A (101) slab of CaZn<sub>4</sub>Al<sub>2</sub> (I4/mmm) (film thickness 12.3 Å) was studied in MACE-MPA-0 (machine-learned potential), where its E<sub>surf</sub> equals 0.74 J m⁻².